Simulation summary

r²SCAN run on epsilon-SnCu3 in Pmmn, bromine at an interstitial site (Br_i) (remark: with the framework broken) finished: interstitial bromine binding energy = -3.10 eV
r²SCAN run on Ruddlesden–Popper Ti3Sr4O10, bromine at an interstitial site (Br_i) (remark: with the framework broken) finished: interstitial bromine binding energy = -3.64 eV
r²SCAN run on Al2Hf5C3 in R-3m, bromine at an interstitial site (Br_i) (remark: with one Al atom pushed out of its site, with the framework broken) finished: interstitial bromine binding energy = -0.32 eV
r²SCAN run on Be3Nb2Si in Fmmm, bromine at an interstitial site (Br_i) finished: interstitial bromine binding energy = -5.63 eV, relaxation volume of one Br interstitial = 24.0 Å^3, change in total magnetization of the cell upon insertion of one Br atom = 0.00 Bohr magnetons
r²SCAN run on monoclinic Al13Co4 in C2/m, bromine at an interstitial site (Br_i) finished: interstitial bromine binding energy = -3.93 eV, relaxation volume of one Br interstitial = 22.9 Å^3, change in total magnetization of the cell upon insertion of one Br atom = 0.00 Bohr magnetons
r²SCAN run on high-temperature Ru2Ge3, bromine at an interstitial site (Br_i) (remark: may include the filling of a band, with the framework broken) finished: interstitial bromine binding energy = -5.64 eV